[r2SCAN+rVV10] cesium copper trichloride in #140: formation energy from the elements = -1.47 eV/atom
[r²SCAN] Ag9Ge2O8I in #12: formation energy from the elements = -0.67 eV/atom
[GGA-PBEsol] MoHgLiO4 in #2: formation energy from the elements = -1.72 eV/atom
[r²SCAN] BiIrSe in P21/c: formation energy from the elements = -0.03 eV/atom
[r²SCAN] MgCa2C6 in #64: formation energy from the elements = 0.02 eV/atom
[r²SCAN] ordered Cs0.5Li1.5CdSe2 in #156: formation energy from the elements = -1.15 eV/atom
[r²SCAN] CoRa4O5 in #129: formation energy from the elements = -2.25 eV/atom
[r2SCAN+rVV10] β-platinum(II) iodide: formation energy from the elements = -0.17 eV/atom; vs experiment: PtI2 (phase not stated): formation enthalpy = -17 kJ/mol (298.15 K)
[r2SCAN+rVV10] Zr2PdS4 in #164: formation energy from the elements = -1.52 eV/atom
[r²SCAN] RbSbO3 in #143: formation energy from the elements = -1.71 eV/atom
[r²SCAN] 2H-CuInO2 in P63/mmc: formation energy from the elements = -1.32 eV/atom
[r2SCAN+U] iron(II,III) oxide in #141: formation energy from the elements = -1.64 eV/atom; vs experiment: Fe3O4 (magnetite, Fd-3m): formation enthalpy = -1117.1 kJ/mol, or -1.654 eV/atom (298 K)
[GGA-PBE] ZrVGe in I4/mmm: formation energy from the elements = -0.67 eV/atom
[r²SCAN] Cs2MgI3Br in Immm: formation energy from the elements = -1.65 eV/atom
[HSE] Mn3Li2Te4 in #121: formation energy from the elements = -0.87 eV/atom
[r²SCAN] Li2ZnSiO4 in P-42m: formation energy from the elements = -2.46 eV/atom